First-principles data

* Ru4FeAl3 intermetallic (P4/mmm): GGA-PBEsol E_f -0.46 eV per atom
* NaSnSb (sodium tin antimonide) (P63mc): LDA E_f -0.24 eV per atom
* SrPtSbAs (P-1): PET-OMAD-S (machine-learned potential) E_f -0.77 eV per atom
* VSn2PtTe8 (vanadium tin platinum telluride) (P-3m1): TM (remark: doubtful: it includes the strain energy of another functional's geometry) E_f -0.25 eV per atom
* Au2ZnO4 (Fd-3m): SevenNet-l3i5 (machine-learned potential) E_f -0.13 eV per atom
* InGaAs2 (P3m1): r²SCAN E_f -0.38 eV per atom
* FeIrNiAl intermetallic (Pmmm): PET-OMat-S (machine-learned potential) E_f -0.38 eV per atom
* Ba2Ga3Ge (barium gallium germanide) (Imm2): GGA-PBEsol E_f -0.55 eV per atom
* YScZnIn intermetallic (P-43m): HSE (remark: doubtful: it includes the strain energy of another functional's geometry) E_f -0.48 eV per atom
* Zr5MoCu2 intermetallic (I4/mmm): GGA-PBEsol E_f -0.03 eV per atom
* Sc5Al3 (P4/mmm): GGA-PBEsol E_f -0.36 eV per atom
* schneiderhöhnite (Fe4As5O13): vdW-DF2 (remark: not the ground state; doubtful: it includes the strain energy of another functional's geometry) E_f -1.33 eV per atom
* Hf5C4O (Immm): BLYP (remark: doubtful: it includes the strain energy of another functional's geometry) E_f -1.42 eV per atom
* Ru9Mo intermetallic (P-6m2): SevenNet-0 (machine-learned potential) E_f 0.04 eV per atom
* V5CoSi2 (vanadium cobalt silicide) (P-4m2): r²SCAN E_f -0.50 eV per atom
* Pb2Se3 (C2/c): r²SCAN (remark: doubtful: it relaxed to a cell whose proportions differ from the given one's by over 8%) E_f -0.46 eV per atom
* TiNbSb (P4/nmm): r2SCAN+rVV10 (remark: doubtful: it includes the strain energy of another functional's geometry) E_f -0.38 eV per atom
* InGa2NAs2 (P3m1): r²SCAN E_f -0.07 eV per atom
* LaPdGaSi (lanthanum palladium gallium silicide) (Cmcm): GGA-PBEsol E_f -0.86 eV per atom
* YPdP (yttrium palladium phosphide) (P-6m2): RPA@r2SCAN E_f -1.34 eV per atom
* KAsS3 (Immm): r²SCAN E_f -0.58 eV per atom
* OsInO4 (P21/c): GGA-PBEsol (remark: doubtful: two programs disagree under PBEsol) E_f -1.25 eV per atom
* NbTiMoO6 (niobium titanium molybdenum oxide) (P3m1): rVV10 E_f -2.31 eV per atom
* Ba2NbO4 (I4/mmm): r²SCAN E_f -3.07 eV per atom